Simulation summary

## reaction Ru(EtCp)* → Ru(cyclo[C(CHCH3)CHCHCHCH])* + H* on Ru(0001)
optB88-vdW//rev-vdW-DF2 results
remark: this method puts whole depositions too far uphill
reaction energy at infinite separation of the adsorbed species: 0.09 eV

## the reaction Mo((CH3)3CN)* → Mo* + (CH3)3CN* on Mo(110)
r2SCAN+rVV10//rev-vdW-DF2 results
remark: this method puts whole depositions too far uphill; a bond is so stretched that an adsorbate may be little more than its pieces; a ligand is bound by another atom than usual
reaction energy at infinite separation of the adsorbed species: -0.09 eV